With r²SCAN+rVV10, we obtain for a shorted capacitor of polar (Pca21) Hf0.5Zr0.5O2 (111) between Pt(111) electrodes (6 cation planes thick, ordered alloy, fcc Pt strained to fit the film, abrupt single-domain model, polarization counted from cubic fluorite, with 1 O removed for each outermost cation at its top interface, polarized toward the top interface) (remark: not checked against measurements; an electrode reconstructed; the film became polar in the plane at an interface) a polarisation perpendicular to the film for its central atomic structure at E = 0, relative to Fm-3m fluorite of 18.9 μC/cm², an electric displacement D at the film center of 15.8 μC/cm² and a strain normal to the interface at the film's mid-thickness, taking bulk with the same in-plane lattice as zero of 0.3 %.